Simulation summary

TlIn4I4Br (Immm) by HSE -> enthalpy of mixing ΔH_mix from the Immm end members TlIn4I5 and TlIn4Br5 3.047 meV/atom